Simulation summary

gas-phase AsH₃⁺ formation via e⁻ + GeH₂(AsH₃) → GeH₂ + AsH₃⁺ + 2e⁻ by B2GP-PLYP-D3(BJ)//ωB97X-D3(BJ) (remark: not checked against measurements) => thermochemical threshold energy at 0 K 10.38 eV
H⁺ fragment ion production via e⁻ + CH₂CN → CHCN + H⁺ + 2e⁻ in the gas phase, parent molecule: cyanomethyl radical by PBE0-D3(BJ)//ωB97X-D3(BJ) (remark: not checked against measurements) => thermochemical threshold energy at 0 K 17.90 eV
dissociative electron attachment to gas-phase AlH(NCO) yielding H⁻ and Al(NCO) by ωB97M-V//ωB97X-D3(BJ) (remark: not checked against measurements) => thermochemical threshold energy at 0 K 0.65 eV
F⁺ + Hf + 2e⁻ channel in the electron ionization of gas-phase HfF by ωB97M-V//ωB97X-D3(BJ) (remark: not checked against measurements; an atom's spin-orbit lowering may be too small) => thermochemical threshold energy at 0 K 24.30 eV
dissociative electron attachment to gas-phase TaFCl yielding Cl⁻ and TaF by PBE0-D3(BJ)//ωB97X-D3(BJ) (remark: not checked against measurements; a ground state's spin is unsure) => thermochemical threshold energy at 0 K 1.65 eV
gas-phase dissociative ionization e⁻ + SiMe(OSiH3) → SiMe⁺ + SiH3O + 2 e⁻ by r²SCAN-D4//ωB97X-D3(BJ) (remark: not checked against measurements) => thermochemical threshold energy at 0 K 12.31 eV
gas-phase dissociative electron attachment e⁻ + GeMe3(StBu) → GeMe3 + StBu⁻ by r²SCAN-D4//ωB97X-D3(BJ) (remark: not checked against measurements) => thermochemical threshold energy at 0 K 1.29 eV
gas-phase dissociative ionization e⁻ + InMe2(hfac) → InMe(hfac) + CH3⁺ + 2 e⁻, hfac: hexafluoroacetylacetonato by B2GP-PLYP-D3(BJ)//ωB97X-D3(BJ) (remark: not checked against measurements) => thermochemical threshold energy at 0 K 12.54 eV
gas-phase NH₂⁺ formation via e⁻ + SiF(NH₂)₂ → SiF(NH₂) + NH₂⁺ + 2e⁻ by PBE0-D3(BJ)//ωB97X-D3(BJ) (remark: not checked against measurements) => thermochemical threshold energy at 0 K 13.67 eV
F⁺ ejection from gaseous CF₃CH=CHF under electron impact (products: CHFCHCF₂ + F⁺ + 2 e⁻), parent molecule: (E)-1,3,3,3-tetrafluoropropene by PBE0-D3(BJ)//ωB97X-D3(BJ) => thermochemical threshold energy at 0 K 22.16 eV
gas-phase dissociative electron attachment e⁻ + SnH3(iPr) → SnH2(iPr) + H⁻ by r²SCAN-D4//ωB97X-D3(BJ) (remark: not checked against measurements) => thermochemical threshold energy at 0 K 2.40 eV
gas-phase dissociative ionization e⁻ + AlH3(SMe2) → AlH3⁺ + Me2S + 2 e⁻ by r²SCAN-D4//ωB97X-D3(BJ) (remark: not checked against measurements) => thermochemical threshold energy at 0 K 11.15 eV
the gas-phase dissociative ionization e⁻ + SeOF2 → SeOF⁺ + F + 2 e⁻ by B2GP-PLYP-D3(BJ)//ωB97X-D3(BJ) (remark: not checked against measurements) => thermochemical threshold energy at 0 K 13.44 eV
dissociative electron attachment to gas-phase SnF₄ yielding SnF₃⁻ + F by PBE0-D3(BJ)//ωB97X-D3(BJ) (remark: not checked against measurements) => thermochemical threshold energy at 0 K 0.34 eV
gas-phase dissociative electron attachment e⁻ + Mo(PhEt)(CO) → Mo(PhEt)⁻ + CO, PhEt: ethylbenzene by r²SCAN-D4//ωB97X-D3(BJ) (remark: not checked against measurements) => thermochemical threshold energy at 0 K 1.84 eV
gas-phase dissociative electron attachment e⁻ + NiCp → Ni + Cp⁻ by ωB97M-V//ωB97X-D3(BJ) (remark: not checked against measurements) => thermochemical threshold energy at 0 K 1.15 eV
gas-phase dissociative ionization e⁻ + AlHEt2 → AlHEt + C2H5⁺ + 2 e⁻ by PBE0-D3(BJ)//ωB97X-D3(BJ) (remark: not checked against measurements) => thermochemical threshold energy at 0 K 11.23 eV
gas-phase dissociative electron attachment e⁻ + Si(allyl)Me3 → Si(allyl)Me2 + CH3⁻ by ωB97M-V//ωB97X-D3(BJ) (remark: not checked against measurements) => thermochemical threshold energy at 0 K 3.79 eV
electron-attachment-induced dissociation of gaseous SnBr into Sn⁻ and a neutral bromine atom by r²SCAN-D4//ωB97X-D3(BJ) (remark: not checked against measurements) => thermochemical threshold energy at 0 K 2.12 eV
neutral loss of CO on electron ionization of gaseous Ni(CO)₂(PF₃) (products: Ni(CO)(PF₃)⁺ + CO + 2 e⁻) by ωB97M-V//ωB97X-D3(BJ) (remark: not checked against measurements; far from the other functionals; the double hybrid and the other functionals disagree) => thermochemical threshold energy at 0 K 8.60 eV
dissociative electron attachment to gas-phase SeO₂F yielding O⁻ and SeOF by r²SCAN-D4//ωB97X-D3(BJ) (remark: not checked against measurements) => thermochemical threshold energy at 0 K 1.23 eV
gas-phase electron-impact dissociative ionization e + H₃PO₄ → HOPO₂OH⁺ + H + 2e, parent molecule: phosphoric acid by r²SCAN-D4//ωB97X-D3(BJ) (remark: not checked against measurements) => thermochemical threshold energy at 0 K 15.23 eV
the gas-phase dissociative electron attachment e⁻ + CF3CF=CH2 → CF3CCH2⁻ + F, parent molecule: 2,3,3,3-tetrafluoropropene by PBE0-D3(BJ)//ωB97X-D3(BJ) (remark: not checked against measurements) => thermochemical threshold energy at 0 K 3.44 eV
the gas-phase dissociative ionization e⁻ + SiF2ClBr → SiF2Br + Cl⁺ + 2 e⁻ by CCSD(T)//ωB97X-D3(BJ) (remark: not checked against measurements) => thermochemical threshold energy at 0 K 17.78 eV
the gas-phase dissociative ionization e⁻ + CF3COF → CF2CFO⁺ + F + 2 e⁻, parent molecule: trifluoroacetyl fluoride by r²SCAN-D4//ωB97X-D3(BJ) => thermochemical threshold energy at 0 K 14.43 eV
H⁺ fragment ion production via e⁻ + CoH₂F → CoHF + H⁺ + 2e⁻ in the gas phase by B2GP-PLYP-D3(BJ)//ωB97X-D3(BJ) (remark: not checked against measurements; a ground state's spin is unsure; a species has a lower, rearranged form) => thermochemical threshold energy at 0 K 14.28 eV
the gas-phase dissociative ionization e⁻ + BBr2I → BBr2 + I⁺ + 2 e⁻ by ωB97M-V//ωB97X-D3(BJ) (remark: not checked against measurements) => thermochemical threshold energy at 0 K 13.71 eV
gas-phase dissociative ionization e⁻ + MoOCl(NEtMe) → MoCl(NEtMe) + O⁺ + 2 e⁻ by PBE0-D3(BJ)//ωB97X-D3(BJ) (remark: not checked against measurements; a ground state's spin is unsure) => thermochemical threshold energy at 0 K 20.16 eV
reaction Sc(SiH₃)Cl₂(g) + e⁻ → ScCl₂⁺(g) + SiH₃⁻(g) + e⁻ by PBE0-D3(BJ)//ωB97X-D3(BJ) (remark: not checked against measurements) => thermochemical threshold energy at 0 K 8.13 eV
gas-phase dissociative ionization e⁻ + CoEt(CO)3 → Co(CO)3⁺ + C2H5 + 2 e⁻ by ωB97M-V//ωB97X-D3(BJ) (remark: not checked against measurements; far from the other functionals; the double hybrid and the other functionals disagree) => thermochemical threshold energy at 0 K 8.53 eV
the gas-phase dissociative ionization e⁻ + Mo(O)Et → MoO⁺ + C2H5 + 2 e⁻ by CCSD(T)//ωB97X-D3(BJ) (remark: not checked against measurements; some of this molecule's thresholds have a large triples correction; a ground state's spin is unsure) => thermochemical threshold energy at 0 K 10.15 eV
dissociative electron attachment to gas-phase RhOF₂ yielding F⁻ and RhOF by r²SCAN-D4//ωB97X-D3(BJ) (remark: not checked against measurements) => thermochemical threshold energy at 0 K 0.59 eV